DFT results

As measured, unstrained VN (Fm-3m) has a density of 6.1 g/cm³ (300 K).
Q: What does DFT (r2SCAN) give for VN (P6$_{3}$/mmc) (-1% biaxial strain in the (0001) plane)?
A: The lattice parameter a is 2.721 Å, the lattice constant c is 5.294 Å, the crystal density is 6.353 g/cc, the avg. NN distance r$_{NN}$ is 2.054 Å, the shortest V–neighbor distance in the first coordination shell is 2.054 Å and the distance from vanadium to the furthest atom in its first coordination sphere is 2.054 Å.

Task: estimate the DFT (PBEsol) result for GaB$_{3}$N$_{2}$P$_{2}$ (Amm2).
Answer: lattice parameter a 3.065 Å, b 6.118 Å, lattice constant c 8.819 Å, crystal density 3.859 g/cc and avg. NN distance r$_{NN}$ 1.769 Å

Q: What does DFT (LDA) give for Al$_{8}$YK (C2/m)?
A: The lattice parameter a is 11.99 Å, the b is 4.290 Å, the lattice constant c is 8.491 Å, the crystal density is 2.810 g/cc, the avg. NN distance r$_{NN}$ is 2.696 Å and the lattice parameter β (conventional cell) is 111.5 degrees.

Q: What does DFT (PBEsol) give for Zn$_{4}$HgS$_{3}$Se$_{2}$ (R3m)?
A: The lattice parameter a is 3.916 Å, the lattice constant c is 48.83 Å, the crystal density is 5.502 g/cc and the avg. NN distance r$_{NN}$ is 2.372 Å.

Task: estimate the DFT (PBE) result for Nb2WRuO8 (Cmm2) (+1% biaxial strain in the (001) plane).
Answer: lattice parameter a 6.972 Å, b 7.026 Å, lattice constant c 5.708 Å, crystal density 7.112 g/cc, avg. NN distance r$_{NN}$ 2.010 Å and shortest Ru–neighbor distance in the first coordination shell 2.010 Å

Q: What does DFT (PBE) give for a sheet of AgInI2 (-1.6% uniaxial strain along a shortest lattice vector)?
A: The lattice parameter a is 4.520 Å, the b is 9.329 Å, the avg. NN distance r$_{NN}$ is 2.950 Å, the distance between the outermost atomic planes is 5.490 Å, the shortest Ag–neighbor distance in the first coordination shell is 2.860 Å and the distance from silver to the furthest atom in its first coordination sphere is 3.087 Å.

Task: estimate the DFT (r2SCAN) result for Pt$_{4}$GeSi$_{3}$ (Pm) (-3.6% biaxial strain in the (100) plane).
Answer: lattice parameter a 5.926 Å, b 3.493 Å, lattice constant c 5.797 Å, crystal density 12.97 g/cc, avg. NN distance r$_{NN}$ 2.415 Å and shortest Pt–neighbor distance in the first coordination shell 2.395 Å

Q: What does r2SCAN+D3(BJ) give for HfSiP$_{2}$Cl$_{2}$ (Pm) (at 0.5 GPa)?
A: The lattice parameter a is 5.872 Å, the b is 3.542 Å, the lattice constant c is 6.760 Å, the crystal density is 4.009 g/cc, the avg. NN distance r$_{NN}$ is 2.281 Å and the Cl-site bond distance averaged over the first neighbor shell is 2.484 Å.